DFT results

| formula | symmetry | system | method | remark | result |
|---|---|---|---|---|---|
| reaction Ti(N(CH3)2)4* → Ti(N(CH3)2)3* + N(CH3)2* on Si-terminated C54-TiSi2(111) precovered with 3.9 N(CH3)2 per nm² | - | slab area 1.82 × 10⁻¹⁴ cm² per cell | harmonic transition-state theory on optB88-vdW//rev-vdW-DF2 | the same calculation in rev-vdW-DF2 missed its lab check on clean surfaces' barriers; the search may have missed a lower arrangement of the layer; may be too fast, as any rise to the separated fragments isn't counted | log10 of the forward rate constant in s⁻¹ at 200 °C -14.2; log10 of the forward rate constant in s⁻¹ at 300 °C -9.9; log10 of the forward rate constant in s⁻¹ at 400 °C -6.8; decadic logarithm of the reactive sticking coefficient at 300 °C in the absence of blocking by the layer -21.2 |
| a-SiO2 with 4.1 surface OH sites per nm² | - | band of the umbrella of CH3 bonded to C (one mode per cell) at the reacting site before the step O-H* + O-Si(nPr)Cl2* → (O)2Si(nPr)Cl* + HCl (earlier: Si(nPr)Cl3 binds at O-H and loses Cl as HCl), computational cell 1.5 nm² in area | r2SCAN+rVV10 | not checked against measurements; one small patch, and a learned potential made the glass | out-of-plane IR intensity per cell 0.0 km/mol |
| Pt | Fm-3m | Ti on Pt's site at the 1/2⟨110⟩ edge dislocation, Burgers vector 1/2⟨110⟩, line along ⟨112⟩, glide plane (111), one defect per 9.6 Å of line | DFT-PBEsol | the same calculation in r2SCAN missed its lab check in other metals; only the best place tried, as it's hardly bound or is repelled | dislocation binding energy Eb (Eb > 0 means attraction) -0.05 eV |
| Ba,Ta-codoped polar orthorhombic HfO2 (Pca2₁) with 6.25% Ba and 12.5% Ta on the cation sites | - | fully relaxed, one Hf26Ta4Ba2O64 special quasirandom structure (SQS), single-domain, x_1 along the long axis and x_3 along P, with P referenced to fluorite | DFT-PBEsol | not checked against measurements | elastic constant C44 85 GPa; elastic constant C55 78 GPa; elastic constant C66 107 GPa |
| adsorbate-free anatase TiO2(101) | - | ordered monolayer of the carboxylic acid C8H8O2 (R-COOH → RCOO* + H*, R = benzyl, H* on a surface anion) | optB88-vdW on rev-vdW-DF2 geometries | not checked against measurements; a small difference, which magnifies errors | energy change per molecule added on taking the packing density from 2.58 to 3.45 per nm² (negative if energy is released) -1.9 eV; energy change per molecule added on taking the packing density from 3.45 to 5.17 per nm² (negative if energy is released) -1.0 eV |
| monolayer of MoS2, then modified (S replaced by 2 O: 5.7 per nm²) | - | recoil ejection of SO2 from the surface, 1.678 eV center-of-mass recoil of SO2 along the outward normal, with its S atom 0.71 Å below the highest atom and 2 S-O bonds to the substrate, cell area 1.40 nm², T = 0 K, one trajectory | r2SCAN molecular dynamics | may be off, as the trajectory didn't conserve energy well | ΔPE at 596.02 fs 0.93 eV |
| sodium chloride (NaCl) | Fm-3m, cubic | stretched along [111], otherwise unconstrained | DFT-r2SCAN | past the first instability in r2SCAN | dilatation at 22.5% applied strain in tension 14.3 %; dilatation at 25% applied strain in tension 16.4 %; dilatation at 27.5% applied strain in tension 18.9 %; dilatation at 30% applied strain in tension 21.6 %; dilatation at 32.5% applied strain in tension 24.4 %; dilatation at 35% applied strain in tension 27.3 % |
| CH3CH(CH3)OH* → CH3C(CH3)OH* + H* on Ru(0001) precovered with 1.3 dmpd nm⁻² | - | 1.59 nm² cell, dmpd: 2,4-dimethylpentadienyl | harmonic transition-state theory on RPBE//rev-vdW-DF2 | any barrier to entering the layer is left out; may be too fast, as any rise to the separated fragments isn't counted | decadic logarithm of the reactive sticking coefficient at 300 °C in the absence of blocking by the layer -15.3 |